Calculated properties

Formula & System & Method & Remark & Result \\
\hline
amorphous InGaZnO_x (In/Ga/Zn molar ratio 3/1/1) & Ga atom (bonded to 4 O at 1.78 to 2.12 Å), defect-free, quenched sample 4 & r²SCAN with semicore states & such values missed their lab check; a learned potential made the glass & quadrupole coupling C_Q of ⁷¹Ga 40.0 MHz \\
O(2×1)/Mo(110) with threefold-hollow adsorption at θ_O = 0.5 & surface Mo atom (bonded to O and 10 Mo, and to O and C of the adsorbate; 1.1 Å below the adsorbate-free surface's top heavy atom) beside intact adsorbed Mo(CO)6, coverage 0.89 per nm² & RPBE ΔSCF on r²SCAN+rVV10 geometries & its lab check passed, but had no case like this; at best metastable, as a reacted form is lower & core-level Mo 3d5/2 binding energy (from the Fermi level, calibrated to one measured line) 228.24 eV; core-level Mo 3d5/2 binding-energy shift (relative to the substrate's own line) 0.34 eV \\
clean, distorted cubic TaN(100) surface & surface Ta atom (bonded to 5 N, and to O of the adsorbate; 0.6 Å below the adsorbate-free surface's top heavy atom) beside intact adsorbed MeOH, coverage 0.65 per nm² & RPBE ΔSCF on r²SCAN+rVV10 geometries & its lab check passed, but had no case like this; the thin slab distorts; the surface is metastable, as it has a lower form; the slab is probably too thin, so it may be 0.4 eV off & core-level Ta 4f7/2 binding-energy shift (relative to the substrate's own line) -0.12 eV \\
gaseous SnPhCl3 & name: trichloro(phenyl)tin & ωB97M-V//ωB97X-D3(BJ) & - & Cl 3p share of the extra electron's orbital in the relaxed anion 36 %; Sn 5s share of the extra electron's orbital in the relaxed anion 28 %; Sn 5p share of the extra electron's orbital in the relaxed anion 24 %; C 2p share of the extra electron's orbital in the relaxed anion 6 %; root-mean-square radius of the extra electron's orbital in the relaxed anion 2.3 Å \\
surface species SiH$_3$N(C(CH$_3$)(NCH$_3$))(CH$_3$) on Si-terminated CoSi$_2$(111) & - & rev-vdW-DF2 & - & zero-point energy change on adsorption 0.05 eV; net Bader charge on the adsorbate -0.11 e; work function change on adsorption (one adsorbate per 1.12 nm²) -1.53 eV; highest harmonic wavenumber of the adsorbate 3064 cm-1 \\
amorphous In-Ga-Zn oxide (In:Ga:Zn = 4:1:1) & O atom (bonded to 4 In; 2.92 Å from the defect) at interstitial H (charge -1; as a hydroxyl; nearest metals In at 2.4 Å, Zn at 2.5 Å, In at 2.5 Å, In at 2.8 Å and In at 2.9 Å) & HSE06 on r²SCAN geometries & such values missed their lab check; a learned potential made the glass; metals trap two of the electrons, and in HSE06 such forms are almost never as stable as charge +1; includes a lasting rearrangement of the glass & quadrupole coupling C_Q of ¹⁷O -2.51 MHz \\
gas-phase ion-pair formation e⁻ + SnCl2(thf) → SnCl(thf)⁺ + Cl⁻ + e⁻ & thf: tetrahydrofuran & r²SCAN-D4//ωB97X-D3(BJ) & not checked against measurements & thermochemical threshold energy at 0 K 6.51 eV \\
alpha-quartz silica & (C$_{\mathrm{Si}}$ + Ge$_{\mathrm{Si}}$) complex, charge -1, spin 1/2, about C1 symmetry, nucleus: Si with 4 O at 1.58 to 1.63 Å, 3.25 Å from the atom with the most spin & HSE06 & this charge is never the stable one; the isotropic part lacks core polarization & isotropic ²⁹Si hyperfine coupling a -28.9 MHz; axial ²⁹Si hyperfine coupling b (A∥ = a + 2b) -1.44 MHz \\
gaseous InCl3(CO) & name: carbonyltrichloroindium & ωB97M-V//ωB97X-D3(BJ) & the ion is at best metastable & change in the anion's energy on relaxing from the neutral's geometry -1.45 eV \\
aqueous oxidation of the Si-Si bond of Si(OH)-Si across the dimer of a nine-atom cage cut from Si(100) and capped with H (a cluster model of silicon) by H2O2 & 3 further explicit waters, etchant at 1 mol/L, multistep oxidation & PBE0-D3(BJ)/SMD//B3LYP-D4 & this method missed its lab check & Gibbs energy barrier at 25 °C (largest rise from the reactants or any minimum reached first) 78.4 kJ/mol; log10 of the Eyring rate per bond in s⁻¹ (25 °C, 1 mol/L of etchant) -0.9 \\
a-InGaZnO$_4$ (cooling rate 270 K/ps) & Ga atom (bonded to 4 O; 3.25 Å from the defect) at an O vacancy holding two H (charge 0; as two H on metals; the missing O was bonded to 2 In, 1 Ga and 1 Zn; nearest metals Ga at 1.8 Å, In at 2.2 Å, In at 2.3 Å, Zn at 2.3 Å and In at 3.6 Å) & LAK on r²SCAN geometries & such values missed their lab check; a learned potential made the glass & quadrupole coupling C_Q of ⁷¹Ga 16.4 MHz \\
c-indium oxide & point defect Nb$_{\mathrm{In}}$, in its lowest form at each charge & r2SCAN & not checked against measurements & lowest principal value of the elastic dipole (positive if it expands the crystal) (charge +2, Fermi level at the valence band top) -2.1 eV; middle principal value of the elastic dipole (positive if it expands the crystal) (charge +2, Fermi level at the valence band top) -1.8 eV; highest principal value of the elastic dipole (positive if it expands the crystal) (charge +2, Fermi level at the valence band top) -0.9 eV \\
amorphous InGaZnO_x (In/Ga/Zn molar ratio 10/1/1) & Zn atom (bonded to 4 O; 2.57 Å from the defect) at interstitial H (charge -1; as a hydroxyl; nearest metals In at 2.6 Å, Zn at 2.6 Å, In at 2.7 Å, In at 2.8 Å and Zn at 2.9 Å) & HSE06 on r²SCAN geometries & such values missed their lab check; a learned potential made the glass; it may ionize in a larger cell; metals trap two of the electrons, and in HSE06 such forms are almost never as stable as charge +1 & quadrupole coupling C_Q of ⁶⁷Zn -18.7 MHz \\
TiN(111)/orthorhombic Hf$_{0.5}$Zr$_{0.5}$O$_2$/TiN(111) stack with 5.6 additional O atoms per nm² & model's 9 O atoms bonded to three Ti and two Zr in the orthorhombic Hf0.5Zr0.5O2 in a stack & PBEsol on r²SCAN geometries & atoms' shifts narrowly missed their lab check; one small model of the interface; the oxide has a head-to-head domain wall; the shift's zero is unsure by a few tenths of an eV & mean initial-state O 1s binding-energy shift (relative to the mean line 3 to 5.5 Å from the metal in the orthorhombic Hf0.5Zr0.5O2) 0.14 eV; lowest initial-state O 1s binding-energy shift (relative to the mean line 3 to 5.5 Å from the metal in the orthorhombic Hf0.5Zr0.5O2) -0.09 eV; highest initial-state O 1s binding-energy shift (relative to the mean line 3 to 5.5 Å from the metal in the orthorhombic Hf0.5Zr0.5O2) 0.28 eV \\
Σ3 (22$\bar{1}$)/(001)[1$\bar{1}$0] asymmetric tilt grain boundary in fcc Ir & - & PBEsol & not checked against measurements & work of separation 4.86 J/m² \\
cyclo-C(CF$_3$)CHC(CF$_3$)OSiHO adsorbed on Rh(111) & - & RPBE//rev-vdW-DF2 & the same calculation in rev-vdW-DF2 missed its lab check & formation energy (against HF(g), CH4(g), H2O(g), SiH4(g) and H2(g)) 9.76 eV \\